Computed values

At the DFT (r2SCAN) level, AgGaSe2 in R-3m, #166 shows a density of states within about 0.2 eV of the Fermi level of 0.228 states/eV per atom and a mean Fermi velocity of 4.105 10⁵ m/s.
At the hybrid DFT (HSE06) level, V5Cu in Cmmm, #65 shows a density of states within about 0.2 eV of the Fermi level of 0.799 states/eV per atom.